| formula | symmetry | case | theory | remark | result |
|---|---|---|---|---|---|
| monoclinic HfO2 | P2_1/c, no. 14 | complex formed by a Ti atom occupying a Hf lattice site and a Zr atom occupying a Hf lattice site, charge -1, spin 1/2, about C1 symmetry, nucleus: O with 1 Ti at 2.03 Å, 1 Zr at 2.03 Å and 1 Hf at 2.09 Å, 2.03 Å from the atom with the most spin | PBEsol on HSE06 geometries | - | ¹⁷O Fermi contact term 5.16 MHz; anisotropic ¹⁷O hyperfine coupling constant b (A∥ = a + 2b) -1.51 MHz; quadrupolar coupling constant χ of oxygen-17 -1.10 MHz; net unpaired spin inside the atomic Voronoi polyhedron 0.015 electrons |
| monoclinic ZrO2 | - | complex formed by an Al atom occupying a Zr lattice site and interstitial F, charge -1, spin 1/2, about C1 symmetry, nucleus: O with 1 O at 2.07 Å and 3 Zr at 2.21 to 2.26 Å, part of the defect and with the most spin | HSE06 | this charge is never the stable one | ¹⁷O Fermi contact term -56.1 MHz; anisotropic ¹⁷O hyperfine coupling constant b (A∥ = a + 2b) -99.3 MHz; quadrupolar coupling constant χ of oxygen-17 -9.29 MHz; asymmetry parameter η 0.15; net unpaired spin inside the atomic Voronoi polyhedron 0.624 electrons; integrated s spin density inside the atomic PAW sphere 0.011 electrons |